The etch step (*Ge)2(*GeBr)GeBr + Br2(g) → (*Ge)(*GeBr)GeBr2 + *GeBr (Br2 breaking the Ge-Ge back bond) on dimerized Ge(100)-(2×1) with one terminal Ge-Br bond per dimer atom (simulation box with 1.28 nm² in-plane area) was studied in r2SCAN+rVV10 (remark: its k-points omit Γ, so the gap may be too wide), where its highest occupied level of the slab (before the step, relative to vacuum) equals -6.04 eV, its lowest unoccupied level of the slab (before the step, relative to vacuum) equals -4.78 eV, its highest occupied level of the slab (after the step, with any gaseous product gone, relative to vacuum) equals -6.10 eV and its lowest unoccupied level of the slab (after the step, with any gaseous product gone, relative to vacuum) equals -4.96 eV.

Within r2SCAN+rVV10, the etch step (*O)2SiF2 + CF3(g) → (*O)SiF2• + *OCF3 (CF3• breaking the Si-O back bond, from the O side; once the site has reacted with 1 HF) on α-cristobalite SiO2(101) with 4.9 F per nm² (1.63 nm² cell) is found to have a highest occupied level of the slab (before the step, relative to vacuum) of -9.26 eV and a lowest unoccupied level of the slab (before the step, relative to vacuum) of -2.27 eV.